DFT results

AgBiSnS3 in P21/m; r2SCAN+rVV10; splitting of the top two valence bands: 0.31 eV
Hf4NiAuP2 in Pm; DFT (r2SCAN); imaginary dielectric function ε_2 (interband only) at 3 eV: 14; imaginary dielectric function ε_2 (interband only) at 5 eV: 11
Ca₂Pd₄P₃ in I4̄m2, #119; DFT (r2SCAN); imaginary dielectric function ε_2 (interband only) at 0.5 eV: 30; imaginary dielectric function ε_2 (interband only) at 0.75 eV: 22; imaginary dielectric function ε_2 (interband only) at 1 eV: 30; imaginary dielectric function ε_2 (interband only) at 1.25 eV: 19; imaginary dielectric function ε_2 (interband only) at 1.5 eV: 17; imaginary dielectric function ε_2 (interband only) at 2 eV: 14
MgPdO3 in R3c; r2SCAN shifted to the HSE06 gap; static refractive index n(0): 2.92; high-frequency dielectric constant: 8.53; refractive index at 589 nm: 3.42; long-wavelength refractive-index anisotropy: 0.108; optical birefringence at 589 nm: 0.140; optical absorption edge at 1 μm⁻¹ (direct transitions only): 2.31 eV
Ti₄AuSiN₂ in P6̄m2, #187; DFT (r2SCAN); minimum Ti–N interatomic distance: 2.06 angstrom; minimum Ti–Si interatomic distance: 2.65 angstrom; minimum Ti–Au interatomic distance: 2.83 angstrom
AcAgS₂ in P4̄2₁m, #113; r2SCAN+rVV10 shifted to the HSE06 gap; static refractive index n(0): 2.41; high-frequency dielectric constant: 5.80; refractive index at 589 nm: 2.56; long-wavelength refractive-index anisotropy: 0.115; optical birefringence at 589 nm: 0.138; optical absorption edge at 1 μm⁻¹ (direct transitions only): 2.80 eV
ScInSeS in R3m, #160; DFT (r2SCAN); m_e*: 0.54 m_0
C₁₈H₁₂ClN₅ in P1̄, #2; hybrid DFT (HSE06); calculated energy gap: 4.04 eV
CeCr₄Se₈ in R3̄m, #166; DFT (r2SCAN); magnetic moment per atom: 0.92 μB/atom
KClF4 in I4/mcm; hybrid DFT (HSE06); calculated energy gap: 5.51 eV
CoAuZn₅ in P4/mmm, #123; DFT (r2SCAN); average net Bader charge per Co atom: -0.18 e; average net Bader charge per Au atom: -0.72 e; average net Bader charge per Zn atom: 0.18 e
La₂Ir₄Ge₃As in P4̄m2, #115, Ir-193 Moessbauer spectrometry; DFT (r2SCAN); average isomer shift relative to Ir metal: -0.02 mm/s
NaTc₁₂Br₂₅ in P1̄, #2; r2SCAN+rVV10; bulk modulus B_0: 15 GPa
YMg₄Ag₂ in P4₂/mnm, #136; DFT (r2SCAN); R(450 nm): 65 %; R(550 nm): 74 %; R(633 nm): 75 %; R(650 nm): 74 %
SrMg₂Au₂ in P4/mmm, #123; DFT (r2SCAN); E_form: -0.60 eV per atom
Rb₃Pu₂Br₈ in C2/m, #12; r2SCAN+U; Fermi-level density of states: 0.75 per eV per atom